{"compound": "Heusler FeCo2Ge", "space_group": "Fm-3m", "system": "+2.4% uniaxial strain along [110]", "method": "LDA", "net spin moment [μ_B/atom]": 1.19, "experiment": "unstrained FeCo2Ge (Heusler, Fm-3m): saturation moment per atom 1.48 μB"}
{"compound": "alpha-GaAgO2", "space_group": "R-3m, No. 166", "system": "pressure: 5 GPa", "method": "HLE17", "calculated direct band gap [eV]": 2.555, "experiment": "GaAgO2 (β, cristobalite structure, Pna21) at ambient pressure: band gap 2.18 eV"}
{"compound": "orthorhombic barium palladium oxide (Ba2PdO4)", "space_group": "Cmmm, No. 65", "method": "SCAN+rVV10", "electron effective mass m* [mₑ]": 2.28}
{"compound": "tetragonal ordered LuTa0.5Nb0.5O4", "space_group": "I-4, No. 82", "method": "N12", "remark": "doubtful: it includes the strain energy of another functional's geometry", "alloy formation enthalpy from the I41/a parent compounds LuNbO4 and LuTaO4 [meV atom⁻¹]": 0.118}
{"compound": "cubic Re2CoGa intermetallic", "space_group": "F-43m, No. 216", "method": "PBEsol", "lowest zone-center optical phonon frequency (negative if imaginary) [cm-1]": 147.3}
{"compound": "orthorhombic zinc aluminum oxide (Zn2Al2O5)", "space_group": "Ima2, No. 46", "method": "PBEsol", "lowest zone-center optical phonon frequency (negative if imaginary) [cm-1]": -76.06, "average electronic part of the relative permittivity": 3.997, "n∞ (orientational average)": 1.999}
{"compound": "tetragonal ordered Sc0.25Ga0.25Al0.5N", "space_group": "P-42m, No. 111", "system": "+0.5% isotropic strain within the (001) plane", "method": "SCAN+rVV10", "strain energy Es [meV atom⁻¹]": 0.416, "mean in-plane stress σ∥ (positive = tensile) [GPa]": 1.092}
{"compound": "tetragonal In2AgAsS2", "space_group": "I-4m2, No. 119", "method": "r2SCAN", "remark": "without LO-TO splitting", "top zone-centre optical mode [cm-1]": 295}
{"compound": "La6MoO12", "space_group": "R-3", "system": "+1.5% biaxial strain in the (10-10) plane", "method": "r2SCAN", "calculated VBM–CBM gap [eV]": 2.80}
{"compound": "tetragonal ordered Rb0.5Na0.5LiS", "space_group": "P4mm, No. 99", "method": "PBEsol", "elastic-constant Debye temperature TD [K]": 288.7}
{"compound": "orthorhombic titanium tungsten molybdenum silicide (TiW2MoSi8)", "space_group": "Pmmm, No. 47", "method": "PBEsol", "lowest zone-center optical phonon frequency (negative if imaginary) [cm-1]": 151.5, "EPC constant λ": 0.192, "mean free path of electrons at 300 K [nm]": 12.89}
{"compound": "tetragonal HfAu2Zn intermetallic", "space_group": "P4/mmm, No. 123", "method": "MACE-MPA-0 (machine-learned potential)", "cell volume per atom [Å³ per atom]": 17.8}
{"compound": "orthorhombic titanium niobium antimonide (TiNb2Sb)", "space_group": "Ama2, No. 40", "method": "HSE06", "electronic density of states near the Fermi level (within about 0.2 eV) [states/eV per atom]": 0.871}
{"compound": "Co3Ga2Ge", "space_group": "Cmmm", "method": "LDA", "net spin moment [μ_B/atom]": 0.19}
{"compound": "hexagonal ordered Mg0.75Zn0.25O", "space_group": "P-6m2, No. 187", "system": "pressure: 6 GPa", "method": "PBEsol", "remark": "without LO-TO splitting", "top zone-centre optical mode [cm-1]": 594}
{"compound": "tetragonal ordered Sc0.8Al0.2N", "space_group": "I4/m, No. 87", "method": "r2SCAN+rVV10", "direction-averaged hole mass mh (harmonic mean) [mₑ]": 0.386}